{"formula": "OH-terminated amorphous HfO2 (6.7 OH nm⁻²)", "case": "(cyclopentadienyl)tris(dimethylamido)hafnium adsorbed on a full inhibitor layer of trimethoxy(phenyl)silane (bound by SiPh(OMe)3 + H* → SiC8H11O2* + CH4O; 2.5 per nm²), lateral cell area: 1.19 nm²", "xc": "rev-vdW-DF2//r2SCAN+rVV10", "remark": "not checked against measurements; one patch of a glass that a learned potential made", "molecular adsorption energy (negative if bound) [eV]": -0.72}
{"formula": "bare Cu(111)", "case": "MoO2Cl2 adsorbed on a full inhibitor layer of acetic acid (bound by AcOH → C2H3O2* + ½ H2; 6.7 per nm²), less one molecule per cell,, 1.48 nm² cell", "xc": "r2SCAN+rVV10", "remark": "not checked against measurements; a small barrier may precede the bound state; the inhibitors move aside, over an unknown barrier", "molecular adsorption energy (negative if bound) [eV]": -1.79}
{"formula": "bare TiN(100)", "case": "MoCl5 adsorbed on a full inhibitor layer of ethanethiol (bound by EtSH → C2H5S* + ½ H2; 5.0 per nm²), less one molecule per cell,, 1.78 nm² cell", "xc": "optB88-vdW//r2SCAN+rVV10", "remark": "not checked against measurements", "molecular adsorption energy (negative if bound) [eV]": -3.32}